Computed values

BEEF-vdW gives the Fe_Pd defect in Pt2Pd4B (space group Fddd) (1 out of 16) a density of electronic states g(E) within roughly 0.4 eV on either side of the Fermi level of 0.830 states/eV per atom, a spin polarization ratio near the Fermi energy of -13.83 %, a total magnetic moment per cell of 4.351 μB and a largest single-site spin moment (m_max) of 3.217 μB. rVV10 predicts that a slab cut parallel to the (311) plane of Li2O (around 14 angstroms thick, outermost lithium swapped out for silver) has an EA of 4.0 eV.